Simulation summary

| Compound | Symmetry | System | Functional | Result |
|---|---|---|---|---|
| Br2 Cs1 F2 Rb1 | I4mm | - | GAM | calculated band gap 2.42 eV |
| In3 La2 Zn1 | Cm | - | PBEsol | minimum optical phonon frequency ω$_{min}$ at the Γ point (imaginary modes negative) 36.70 cm^-1; electron-phonon coupling parameter 0.915; electron mean free path at 300 K 2.030 nm |
| Zn3CdO2S2 | C2 | +3% biaxial strain in the (001) plane, other dimensions held | GW (G0W0@HSE06) | calculated E$_{g}$^dir 2.357 eV |
| Ag1 Rb1 Se1 | P4/nmm | - | r²SCANh | calculated band gap 1.48 eV |